First-principles data

| Formula | Space group | System | Method | Remark | Result |
|---|---|---|---|---|---|
| AuInBi | #186 | - | r2SCAN+rVV10 | - | E_f -0.1 eV/atom |
| Ti3FeAl4 | P4/mmm | on the lattice of Mn3FeAl4 | LDA (VWN) | - | density of electronic states g(E) within roughly 0.2 eV on either side of the Fermi level 0.853 states/eV per atom |
| BaSr3Mg2As4 | #8 | - | r²SCAN | - | average nearest-neighbor distance around Ba (CN = 7) 3.326 angstrom; average nearest-neighbor distance around Sr (CN = 7) 3.325 angstrom |
| AlB5P5As | Pm | -1% uniaxial strain along [010] | AM05 | - | density of electronic states g(E) within roughly 0.4 eV on either side of the Fermi level 0.074 states/eV per atom |
| Cu2SiO3 | Cmc21 | - | PBEsol | - | v_t (polycrystal) 1.956 km/s; Debye temperature from elastic constants 276.1 K |
| Hf4AuC2S | #187 | - | r²SCAN | - | volume 16 Å³ per atom |
| Hf2Ir | #139 | - | PBEsol | doubtful | λ 0.469 |
| Pt2Cu | #15 | - | PBEsol | - | density of electronic states g(E) within roughly 0.2 eV on either side of the Fermi level 1.131 states/eV per atom; ħω_p (directional average) 4.610 eV; orientation-averaged ρλ product 8.369 10⁻¹⁶ Ω m² |